First-principles data

| crystal | space group | functional | remark | result |
|---|---|---|---|---|
| Hg2Pt3SnS6 | P-3m1 | r2SCAN | - | theoretical VBM–CBM gap 0.00 eV |
| Ag₅Au₅Ga₂ | No. 12 | r2SCAN | - | EFG tensor eigenvalue Vzz for Ga 1.65 ×10²¹ V/m²; asymmetry parameter η of the Ga EFG tensor 0.50; magnitude of the Ga quadrupole coupling constant 6.81 MHz; highest Ga NQR frequency 3.55 MHz |
| In(TeO3)Cl | P21/c | r²SCAN+rVV10 | - | effective hole mass for density of states calculations 5.3 m0; effective density of states in the valence band at 300 K 3e+20 per cm³; energy spacing of the two uppermost valence bands 0.02 eV |
| C₁₅H₁₄Cl₂FNO₃ | No. 2 | r²SCAN+rVV10 | - | electron effective mass 17.00 m0 |
| CuInTeS | No. 9 | r²SCAN+rVV10 shifted to the HSE06 gap | - | refractive index at 589 nm at 7° to the c axis 3.45; refractive index nb at 589 nm 3.55; n(589 nm) nearly ⊥ bc 3.63 |
| ZnZrNb2O8 | P2 | r2SCAN | - | hole effective mass along the b axis 2.4 m0; hole effective mass at 5° from [101] 2.7 m0; hole effective mass at 8° from [10−1] 13 m0 |
| Sc₂MnCo₅B₂ | No. 127 | r2SCAN | - | EFG tensor eigenvalue Vzz for Sc 3.01 ×10²¹ V/m²; asymmetry parameter η of the Sc EFG tensor 0.83; magnitude of the Sc quadrupole coupling constant 16.0 MHz; highest Sc NQR frequency 3.17 MHz; EFG tensor eigenvalue Vzz for Mn -0.70 ×10²¹ V/m²; asymmetry parameter η of the Mn EFG tensor 0.58 |
| SrSnBi | No. 8 | r²SCAN+rVV10 | - | ΔHf -0.62 eV/atom |
| Ta2NbB2 | P4/mbm | r2SCAN | - | Ta 5d orbital occupancy per atom 3.9; centroid of the occupied Ta 5d PDOS (EF = 0) -2.74 eV; Nb 4d orbital occupancy per atom 4.2; centroid of the occupied Nb 4d PDOS (EF = 0) -2.34 eV; B 2p orbital occupancy per atom 2.6; centroid of the occupied B 2p PDOS (EF = 0) -3.61 eV |
| Sc₄AgAu₂Zn | No. 166 | r2SCAN | metallic, and in good metals electrons carry most of the heat | B/G 2.42; speed of sound (longitudinal) 4.42 km s⁻¹; transverse elastic wave velocity vt 2.28 km s⁻¹; average acoustic velocity 2.56 km s⁻¹; Debye temperature 284 K; minimum lattice contribution to the thermal conductivity 0.70 W/(m·K) |
| Er₃O₂F₅ | No. 62 | r2SCAN | - | bulk modulus K 121 GPa |
| Tl3Mn2VF9 | P-3m1 | r²SCAN+U | - | net magnetization 0.15 T |
| RbK₂CrCl₆ | No. 14 | r²SCAN+U+rVV10 | - | Rb 4p orbital occupancy per atom 6.0; occupied Rb 4p band centre relative to the VBM -8.70 eV; K 3p orbital occupancy per atom 6.0; occupied K 3p band centre relative to the VBM -11.36 eV; Cr 3d orbital occupancy per atom 4.4; occupied Cr 3d band centre relative to the VBM -1.73 eV |
| Hg3(SO4)2(OH)2·H2O | C2/c | r²SCAN+rVV10 | - | C46 2.6 GPa |
| Ra₂YbB₆O₁₂ | No. 148 | r2SCAN | - | interband contribution to ε2 at 0.5 eV 0.13; interband contribution to ε2 at 0.75 eV 0.11; interband contribution to ε2 at 1 eV 0.20; interband contribution to ε2 at 1.25 eV 0.55; interband contribution to ε2 at 1.5 eV 1.0; interband contribution to ε2 at 2 eV 0.48 |
| EuBe₂P₂ | No. 164 | HSE06 | - | theoretical VBM–CBM gap 0.00 eV |
| YRu₂CP | No. 63 | r2SCAN | - | ΔHf -0.78 eV/atom |
| Y3CuAl3Ge2 | P-62m | r2SCAN | - | magnitude of the Ge quadrupole coupling constant 47.5 MHz; highest Ge NQR frequency 7.91 MHz |
| V₄Zn₅ | No. 139 | r²SCAN with spin–orbit coupling | - | magnetocrystalline anisotropy constant 0.10 MJ/m³; MAE 0.020 meV per magnetic atom |
| C₇H₈BrCuNO | No. 2 | HSE06 | - | largest unsigned sphere-projected magnetic moment among copper sites 0.67 μ_B |
| Sr₂Ag₄AuZn₃ | No. 115 | r2SCAN | - | real part of the dielectric function at 633 nm -17; imaginary part of the dielectric constant at a wavelength of 633 nm 14 |
| UHO | F-43m | HSE06 | - | theoretical VBM–CBM gap 0.00 eV |
| Pd₆InBi | No. 123 | r2SCAN | - | reflectivity (450 nm) 65 %; reflectivity (550 nm) 66 %; reflectivity (633 nm) 66 %; reflectivity (650 nm) 65 % |
| V₂Ir₅Pt | No. 38 | r2SCAN | - | unscreened Drude plasma frequency ħω_p 4.24 eV; minimum unscreened ħω_p over polarizations 4.07 eV; solar energy absorption of an opaque layer 35 %; luminous transmittance of a 10 nm thick film 7 %; hyperbolic bandwidth 0.00 eV; average interband ε₂ between 800 and 2500 nm 48 |
| MnPd₃Pt₂ | No. 65 | r2SCAN | - | EFG tensor eigenvalue Vzz for Mn -0.59 ×10²¹ V/m²; asymmetry parameter η of the Mn EFG tensor 0.72; magnitude of the Mn quadrupole coupling constant 4.73 MHz; highest Mn NQR frequency 1.31 MHz |
| Ca₄FeO₅ | No. 12 | HSE06 | - | theoretical lowest direct bandgap 3.45 eV |
| RhHf₂N₂ | No. 139 | r2SCAN | - | ωp 5.30 eV; rms band velocity at the Fermi level 7.15 ×10⁵ m/s; ρ0 × λ 13.1 ×10⁻¹⁶ Ω m²; smallest principal plasma frequency 2.27 eV; maximum Drude plasma frequency 6.30 eV; ρλ product along the best axis 9.34 ×10⁻¹⁶ Ω m² |
| CH₇N₇O₄ | No. 7 | r²SCAN+rVV10 | - | mean Bader atomic volume of carbon 3.9 Å³; mean Bader atomic volume of hydrogen 2.9 Å³; mean Bader atomic volume of oxygen 15.3 Å³; mean Bader atomic volume of nitrogen 11.5 Å³ |
| ScHf₂Al₂ | No. 127 | r2SCAN | - | net magnetization 0.053 T; Fermi-level spin polarization 6 % |
| TlTaO₄ | No. 13 | r²SCAN shifted to the HSE06 gap | - | direct absorption edge (α = 1 μm⁻¹) 3.90 eV; theoretical E_onset − Eg 0.23 eV; direct absorption edge (α = 10 μm⁻¹) 4.29 eV; direct absorption coefficient at 589 nm 0.00 per μm; theoretical maximum power conversion efficiency of a 0.5 μm thick solar cell from direct absorption 0.1 % |
| Hf₄PdGa₃ | No. 25 | r2SCAN | - | real part of the dielectric function at 633 nm -2.3; imaginary part of the dielectric constant at a wavelength of 633 nm 16 |
| VMoNi₂ | No. 123 | r2SCAN | - | ωp 5.35 eV; rms band velocity at the Fermi level 4.35 ×10⁵ m/s; ρ0 × λ 8.34 ×10⁻¹⁶ Ω m²; smallest principal plasma frequency 4.93 eV; maximum Drude plasma frequency 5.54 eV; ρλ product along the best axis 7.82 ×10⁻¹⁶ Ω m² |